Calculated properties

PBEsol predicts that Cu2 O1 (Cmcm) has an energy relative to the Pn-3m structure of 95.28 meV/atom.